crystal & space group & functional & lowest optical phonon at the zone centre (negative if imaginary) [cm⁻¹] \\
\hline
tetragonal MnNb$_2$ & I4/mmm & HSE06 & 187.9 \\